Formula & Symmetry & System & Theory & Remark & Result \\
\hline
single gas-phase pair of neutral Nb and Tc atoms & - & lowest electronic state found, relative to the separated-atom limit & scalar-relativistic r2SCAN & not checked against measurements & interaction energy (0.7 Å apart) 858.9 eV; interaction energy (0.8 Å apart) 513.7 eV; interaction energy (0.9 Å apart) 301.6 eV \\
hydroxylated monoclinic HfO2(-111), with 2.3 terminal OH and 2.3 bridging OH per nm² & - & surface O atom (bonded to 2 H and Hf; donating an H bond to O; 0.1 Å above the adsorbate-free surface's top heavy atom) beside reacted HCl (split into Cl (on Hf) and H (on O)), coverage 0.76 per nm² & HSE06 ΔSCF on r2SCAN+rVV10 geometries & its lab check passed, but had no case like this; other products may be lower & core-level O 1s binding energy (from the vacuum level of the adsorbate-free surface, calibrated to one measured line) 538.79 eV; core-level O 1s binding-energy shift (relative to the substrate's own line) 3.59 eV \\
Σ3 [1$\bar{1}$0] asymmetric tilt grain boundary joining (441) and (225) grain faces in CsCl-type NiAl & - & - & PBEsol + Landauer transport & the same calculation in r2SCAN missed its lab check on pure metals' clean boundaries; a lower structure may exist & specific resistance 0.700 fΩ m²; mean electron reflection probability (incident from the (441) grain) 42.4 %; mean electron reflection probability (incident from the (225) grain) 41.8 %; Landauer conductance per area 0.6018 ×10¹⁵ S/m² \\
hexagonal La2O3 & P-3m1 & Ga migration by the interstitial mechanism, path: the lowest for long-range travel within one plane, charge +1 & r²SCAN & a rival form or path lies close; not checked against measurements & migration barrier at a hydrostatic volume change of -1.5% 1.845 eV; migration barrier at -1% strain under uniaxial stress along [100] in the most favourable orientation 1.613 eV; migration barrier at +1% strain under uniaxial stress along [100] in the most favourable orientation 1.620 eV \\
Si-doped polar orthorhombic HfO$_2$ (Pca2₁) with Si on 6.25% of cation sites & - & (111) film, biaxial strain ε = -2%, one quasi-random cation arrangement in a Hf$_{30}$Si$_2$O$_{64}$ cell & HSE06 on r2SCAN+rVV10 geometries & not checked against measurements & calculated band gap (counting any defect levels) 6.13 eV \\
homogeneous gas-phase silylation step SiHCl$_3$ + SiH$_4$ → SiH$_3$SiHCl$_2$ + HCl & - & - & r2SCAN-D4//ωB97X-D3(BJ) & not checked against measurements & reaction enthalpy at 298 K 95.8 kJ/mol \\
amorphous SiO2 with 4.1 OH per nm² & - & band of the O-H stretch of hydrogen-bonded OH bonded to Si (the 2nd highest in wavenumber of 3 such; one mode per cell) at the reacting site after the step O-H* + Hf(NEtMe)4 → O-Hf(NEtMe)3* + HNEtMe, 1.5 nm² cell & rev-vdW-DF2 & not checked against measurements; one small patch, and a learned potential made the glass; the product may have lower forms & infrared intensity (per cell, field normal to the surface) 0.0 km/mol \\
CCHCH(C)O(a) → CCHCHC(a) + O(a) on the Ir(211) facet & - & - & rev-vdW-DF2 & this method missed its lab check & activation barrier from the adsorbed reactant 0.44 eV \\
the gas-phase ion-pair formation e⁻ + TiEtCl2 → TiEtCl⁺ + Cl⁻ + e⁻ & - & - & CCSD(T)//ωB97X-D3(BJ) & not checked against measurements & thermochemical threshold energy at 0 K 8.22 eV \\
GaAs & - & Ni$_\text{Ga}$ defect, total magnetization (μB): 2 for q = -1, 1 for q = -2 & DD-r2SCAN & such values missed their lab check & relaxation energy (charge -1, from the geometry of charge -2) 0.14 eV; Huang Rhys factor (charge -1, from the geometry of charge -2) 9.4; effective phonon energy (charge -1, along the -1/-2 configuration coordinate) 14 meV; relaxation energy (charge -2, from the geometry of charge -1) 0.13 eV; Huang Rhys factor (charge -2, from the geometry of charge -1) 9.0; effective phonon energy (charge -2, along the -1/-2 configuration coordinate) 14 meV \\
Mn substituting for Al at the Σ3 (112)[1$\bar{1}$0] symmetric tilt grain boundary in CsCl-type RuAl & - & 2.29 solute atoms/nm² & PBEsol + Landauer transport & the same calculation in r2SCAN missed its lab check on pure metals' clean boundaries; what a magnetic solute adds depends strongly on the functional; the functionals differ on the solute's moment; may not be converged & specific resistance of one spin channel alone (spin up) 2.09 fΩ m²; specific resistance of one spin channel alone (spin down) 1.59 fΩ m² \\
splitting of W(CH$_3$)$_3$* into W(CH$_3$)$_2$* and CH$_3$* on the tetragonal WSi$_2$(112) surface with silicon as the outermost layer & - & - & rev-vdW-DF2 & the saddle has no imaginary mode on a rigid slab; further bonds break past the saddle & W-C distance in the transition state (breaking bond) 2.39 Å; net Bader charge on the adsorbate in the transition state -0.18 e; zero-point correction to the forward barrier 0.01 eV \\
amorphous In-Ga-Zn-O (In:Ga:Zn = 2:2:1) & - & O atom (bonded to 3 Ga; 3.27 Å from the defect) at interstitial H (charge +1; as a hydroxyl; nearest metals Ga at 2.4 Å, Zn at 2.6 Å, In at 2.7 Å, Ga at 2.8 Å and In at 2.9 Å) & r²SCAN & not checked against measurements; a learned potential made the glass; without the cell's charged background, about 0.2 eV higher per unit of positive charge; with the core hole its sign may differ & initial-state O 1s binding-energy shift (relative to its element's mean in the defect-free film) 0.17 eV; initial-state O 1s binding-energy shift (relative to the same atom without the defect) 0.05 eV \\
bond-breaking step that turns adsorbed CoCl$_2$ into adsorbed CoCl plus chlorine adatom on Co/Si-terminated CoSi(100) & - & - & harmonic transition-state theory on RPBE//rev-vdW-DF2 & - & log10 of the forward rate constant in s⁻¹ (200 °C) 7.6; log10 of the forward rate constant in s⁻¹ (300 °C) 8.5; log10 of the forward rate constant in s⁻¹ (400 °C) 9.2; log10 of the backward rate constant in s⁻¹ (300 °C, per site at unit coverages) 10.6; log10 of the reaction probability per collision from the gas (300 °C) 0.0 \\
gas-phase dissociative ionization e⁻ + AlMe(acac) → AlMe⁺ + acac + 2 e⁻ & - & acac: acetylacetonato & PBE0-D3(BJ)//ωB97X-D3(BJ) & not checked against measurements & thermochemical threshold energy at 0 K 11.75 eV \\
AlN & P63mc & wurtzite structure, in tension along [2-1-10], other stresses relaxed & r²SCAN & - & Young's modulus (at small strain) 351 GPa \\
an isolated pair of neutral Sr and Sn atoms & - & lowest electronic state found, head-on collision, by centre-of-mass energy & scalar-relativistic MP2 & not checked against measurements & distance of closest approach (at 1000 eV) 0.693 Å; distance of closest approach (at 3000 eV) 0.4865 Å \\
wurtzite AlN with Mg on 16.7% of the cation sites and Ta on 8.33% of the cation sites & - & (0001) film at 0% biaxial strain, one quasi-random Al36Mg8Ta4N48 cell & LDA & the same calculation in r2SCAN+rVV10 missed its lab check & electromechanical coupling kt² 13.3 % \\
CH$_3$CH(CH$_2$)CH$_3$ ligand loss from Al(CH$_3$CH(CH$_2$)CH$_3$)(Me-amd)* to give Al(Me-amd)* and CH$_3$CH(CH$_2$)CH$_3$* on the Al/Ir termination of IrAl(110) & - & Me-amd: N,N'-dimethylacetamidinate & rev-vdW-DF2 & this method puts whole depositions too far uphill & reaction energy (each species adsorbed separately) -0.11 eV \\
bare Mo(110) & - & reaction MoO2Cl2 → MoO2Cl* + Cl* at a full inhibitor layer of acetylacetone (enol) (bound by Hacac → C5H7O2* + ½ H2; 3.3 per nm²), 1.54 nm² cell, gas at 10 Pa & transition-state theory on r2SCAN+rVV10 & not checked against measurements; an unconfirmed saddle; the adsorbed precursor is ionized, so this holds only at about one per cell; the product can fall back, so it assumes a further step that takes 1 s; with estimated vibrations & log10 of the net rate per site in s⁻¹, ignoring competing reactions (250 °C) -18.1; log10 of the net rate per site in s⁻¹, ignoring competing reactions (400 °C) -17.3; log10 of the net rate per site in s⁻¹, ignoring competing reactions (550 °C) -16.7 \\
single Pt adatom on Pt(111) with the in-plane lattice compressed by 1.5% in both directions & - & - & RPBE & not checked against measurements & hopping diffusion barrier in the easiest direction 0.292 eV \\
gas-phase reaction AlHEt2 → AlEt2 + H & - & - & a collision-limit estimate on PBE0-D3(BJ) & not checked against measurements & log10 of an upper bound on the high-pressure rate constant in s⁻¹ (200 °C) -20.5; log10 of an upper bound on the high-pressure rate constant in s⁻¹ (300 °C) -14.1; log10 of an upper bound on the high-pressure rate constant in s⁻¹ (400 °C) -9.6 \\
ZnO & - & V$_\text{Zn}$–Cu$_\text{Zn}$, charge 0, spin 3/2, about C1 symmetry, nucleus: Zn with 4 O at 1.94 to 2.01 Å, 3.18 Å from the atom with the most spin & r2SCAN on HSE06 geometries & another electronic state than HSE06's; sensitive to the k-mesh; the isotropic part lacks core polarization & isotropic ⁶⁷Zn hyperfine coupling a -6.82 MHz; axial ⁶⁷Zn hyperfine coupling b (A∥ = a + 2b) 1.02 MHz \\
InGaZnO$_4$ & P2/m & Nb$_\text{Ga}$ defect, Ga and Zn ordered in rows, charge +2, atom: Zn with 4 O at 1.93 to 2.05 Å, 3.3 Å from the defect & r²SCAN & - & Bader charge of Zn (ground state) 1.32 e; change in the Bader charge of Zn (from the perfect crystal) -0.01 e \\
gas-phase reaction ZnCl(hfac) → ZnCl + hfac & - & hfac: hexafluoroacetylacetonato & a collision-limit estimate on CCSD(T)//PBE0-D3(BJ) & not checked against measurements & log10 of an upper bound on the high-pressure rate constant in s⁻¹ (200 °C) -27.9; log10 of an upper bound on the high-pressure rate constant in s⁻¹ (300 °C) -19.6; log10 of an upper bound on the high-pressure rate constant in s⁻¹ (400 °C) -13.7 \\
surface Si vacancy on Ir/Si-terminated IrSi(010) (MnP structure) & - & ideal bulk-truncated surface & r²SCAN & this method missed its lab check on pure metals' adatoms; the perfect crystal would probably distort at 0 K; a lower path may exist; this ideal face wouldn't be stable in equilibrium; the crystal distorts easily, so it may depend on the cell; may not be converged with the cell's size & activation energy of diffusion, formation plus migration (along [100], stoichiometric crystal at 300 °C) 1.83 eV; activation energy of diffusion, formation plus migration (across [100], stoichiometric crystal at 300 °C) 1.96 eV \\
amorphous In-Ga-Zn oxide (In:Ga:Zn = 4:1:1) & - & O atom (bonded to 4 In at 2.12 to 2.30 Å), defect-free, quenched sample 1 & LAK on r2SCAN geometries & such values missed their lab check; a learned potential made the glass & quadrupole coupling C_Q of ¹⁷O 1.34 MHz \\
first transition state in the aqueous cleavage of the Ge-Ge bond of Ge(GeH3)(OH)2-GeH3 (a cluster model of germanium) by HF & - & 3 further explicit waters, etchant at 1 mol/L, associative path; at this point: Ge-F forms and 2 H transfers & B3LYP-D4/C-PCM & - & Ge-Ge distance (bond to the leaving group) 2.438 Å; magnitude of the imaginary frequency 576 cm-1; Ge-F distance (forming bond) 2.579 Å; angle between the forming bond and the bond to the leaving group 76 degrees \\
single gas-phase pair of neutral Ge and Cs atoms & - & collision: head-on, energy: CM frame, electronic state: lowest found & scalar-relativistic CCSD(T) & not checked against measurements & distance of closest approach (at 1 eV) 2.360 Å; distance of closest approach (at 3 eV) 2.122 Å; distance of closest approach (at 10 eV) 1.812 Å; distance of closest approach (at 30 eV) 1.512 Å; distance of closest approach (at 100 eV) 1.182 Å; distance of closest approach (at 300 eV) 0.913 Å \\
gas-phase dissociative electron attachment e⁻ + SiH3(SiMe3) → SiH3 + SiMe3⁻ & - & - & PBE0-D3(BJ)//ωB97X-D3(BJ) & not checked against measurements & thermochemical threshold energy at 0 K 2.53 eV \\
non-crystalline Al$_2$O$_3$ with 7.2 surface OH groups per square nanometer & - & reaction OH* + FC6H4NH2 → C6H5FN* + H2O, 1.11 nm² periodic slab, gas held at 10 Pa & transition-state theory on ωB97M-V//r2SCAN+rVV10 & r2SCAN+rVV10 missed its lab check on sticking probabilities; one patch of a glass that a learned potential made; the slab has a lower form & log10 of the net rate per site in s⁻¹, ignoring competing reactions (150 °C) -6.3; log10 of the net rate per site in s⁻¹, ignoring competing reactions (250 °C) -3.4; log10 of the net rate per site in s⁻¹, ignoring competing reactions (350 °C) -3.0; log10 of the net rate per site in s⁻¹, ignoring competing reactions (450 °C) -2.8 \\
interstitial O in amorphous In-Ga oxide (In:Ga = 3:1) & - & at a site where it rests at charge 0 as a peroxide ion, with O bonded to Ga at 1.90 Å, In at 2.24 Å, In at 2.45 Å, and O bonded to In at 2.18 Å, In at 2.28 Å & DD-PBE0 & a learned potential made the glass; not checked against measurements, and a related check on crystals missed; a single hole may be bound too weakly; one site in one model & effective correlation energy U -1.24 eV \\